Calculated properties

DD-PBE0 on HSE06 geometries predicts that Fe on Al's site in alpha-Al2O3 (R-3c) (charge -2, spin 3/2, about C3 symmetry, nucleus: Al with 6 O at 1.83 to 1.99 Å, 3.38 Å from the atom with the most spin, mean of 3 alike) (remark: the isotropic part lacks core polarization) has an isotropic component of the aluminum-27 hyperfine interaction of 0.27 MHz and a b(²⁷Al) = (A_∥ − A_iso)/2 of 0.53 MHz.